Computed values

formula & symmetry & case & functional & result & measured \\
\hline
rhombohedral CaAl$_2$TiO$_6$ & R3 & - & hybrid DFT (HSE06) & theoretical band gap 4.96 eV & - \\
Pt2CdGa & P4/mmm & - & hybrid DFT (HSE06) & elastic constant C13 148.9 GPa; elastic constant C33 216.4 GPa; elastic constant C44 51.91 GPa; Poisson's ratio (Hill average) 0.372; longitudinal speed of sound in a polycrystal 3.901 km/s; transverse speed of sound in a polycrystal 1.763 km/s & - \\
tetragonal ordered MgSe$_{0.5}$Te$_{0.5}$ & I$\bar{4}$2d & - & PET-OMat-S+D3(BJ) (machine-learned potential) & mean lattice thermal conductivity at 300 K 6.640 W/(m K); lattice thermal conductivity across the c axis at 300 K 6.680 W/(m K); lattice thermal conductivity along the c axis at 300 K 6.559 W/(m K); mean lattice thermal conductivity at 300 K with a single isotope of each element 6.833 W/(m K) & - \\
orthorhombic Co$_2$PtNiAlSi & I2$_1$2$_1$2$_1$ & - & DFT (r2SCAN) & volume 13.3 Å³/atom & - \\
tetragonal ordered Hg$_{0.75}$Zn$_{0.25}$Te & I$\bar{4}$2m & - & DFT (r2SCAN) & volume 33.6 Å³/atom & - \\
rhombohedral ordered In$_{0.2}$Ga$_{0.8}$P$_{0.6}$As$_{0.4}$ & R3m & - & r2SCAN+rVV10 & hole mass (harmonic mean over directions) 0.199 m_e & - \\
Al2AsSb & R3m & +1% uniaxial strain along [0001] & MACE-MPA-0 (machine-learned potential) & volume 26.5 Å³/atom & - \\
La2Se3 & R-3c & - & MACE-MPA-0+D3(BJ) (machine-learned potential) & formation energy -1.98 eV/atom & La2Se3 (cubic, I-43d): formation enthalpy -933 kJ/mol, or -1.934 eV/atom (298 K) \\